o-phase Hf0.5Zr0.5O2(100) on an amorphous SiO2 layer, Hf atom (bonded to 5 O at 1.97 to 2.09 Å; 3.8 Å from the defect's centre; 1.5 Å into the orthorhombic Hf0.5Zr0.5O2 from the interface) at an O vacancy with added N (charge +5; 1.0 Å into the amorphous SiO2 from the interface) in a stack; PBEsol ΔSCF on HSE06 geometries (remark: atoms' shifts narrowly missed their lab check; one small model of the interface; the alloy is an ordered stand-in; includes a wider rearrangement of the stack; atoms move off their sites; the passivant doesn't stay bonded at the defect; the frozen core made Hf's shifts 21% too large in test molecules); chemical shift of the Hf 4f line relative to its mean in defect-free orthorhombic Hf0.5Zr0.5O2 0.92 eV; initial-state contribution to the Hf 4f core-level shift, referenced to the mean line in defect-free orthorhombic Hf0.5Zr0.5O2 0.78 eV; Hf 4f ΔBE, final-state part (ref. mean line inside defect-free o-Hf0.5Zr0.5O2) 0.14 eV
amorphous HfO2/amorphous SiO2 heterostructure, Hf atom (bonded to 5 O at 1.93 to 2.36 Å; 4.0 Å from the defect's centre; 0.7 Å into the amorphous HfO2 from the interface) at an O vacancy with added H (charge +3; 0.9 Å into the amorphous HfO2 from the interface) in a stack; PBEsol ΔSCF on HSE06 geometries (remark: atoms' shifts narrowly missed their lab check; one small model of the interface; includes a wider rearrangement of the stack; atoms move off their sites; the passivant doesn't stay bonded at the defect; the frozen core made Hf's shifts 21% too large in test molecules); Hf 4f core-level shift relative to the same atom in the defect-free structure 0.95 eV; initial-state component of the Hf 4f CLS vs. the same atom in the defect-free cell 0.94 eV; Hf 4f ΔBE, final-state part (with defect minus without, same atom) 0.01 eV